Calculated properties

- ZnInGaO4 in R3m, interstitial Mg, ordered model, charge +2, no free-carrier scattering, 1e20 defects/cm³: PBEsol (partly with r2SCAN force constants) + T-matrix and Boltzmann transport (remark: the same calculation in r2SCAN missed its lab check on dopants that give free carriers; the defect's scattering is probably a little low; the real, disordered material conducts heat much less well) ⟨τph-def⁻¹⟩ at 0.5 THz 0.036 ns⁻¹, ⟨τph-def⁻¹⟩ at 1 THz 0.56 ns⁻¹, ⟨τph-def⁻¹⟩ at 1.5 THz 3.6 ns⁻¹
- amorphous ternary oxide containing gallium and zinc in a mole ratio of 1 to 1, O atom (bonded to 2 Ga and 1 Zn; 3.90 Å from the defect) at an O vacancy holding one H (charge +1; as H on metal; the missing O was bonded to 2 Ga and 1 Zn; nearest metals Zn at 1.9 Å, Ga at 2.0 Å, Ga at 3.1 Å, Zn at 3.3 Å and Zn at 3.5 Å): r2SCAN (remark: not checked against measurements; a learned potential made the glass; without the cell's charged background, about 0.2 eV higher per unit of positive charge; with the core hole its sign may differ) O 1s binding energy shift in the initial-state approximation, relative to the O mean in the pristine film 0.33 eV, initial-state O 1s core-level binding energy shift relative to the same atom in the defect-free structure -0.01 eV
- bixbyite In2O3, Ir replacing In (IrIn), charge +1, spin 1/2, on the In site with 6 O at a mean 2.18 Å, about Ci symmetry, nucleus: Ir with 6 O at 2.00 to 2.06 Å, part of the defect and with the most spin: DD-PBE0 on HSE06 geometries (remark: transition-metal guests' couplings missed their lab check; the orbital term is left out, and may be large; the isotropic part lacks core polarization) anisotropic ¹⁹³Ir hyperfine constant b (A∥ = a + 2b) -23.6 MHz
- 4H-SiC, Be replacing Si neighboring Mg replacing Si (BeSi–MgSi), global-minimum configuration found for each charge state: DD-r2SCAN (remark: the spin is unsure; not checked against measurements) charge-state transition level (0/−) referenced to the VBM 0.84 eV, pressure coefficient of ε(0/-1) − EV 1 meV/GPa, d(EC − ET)/dp, 0/-1 level 2 meV/GPa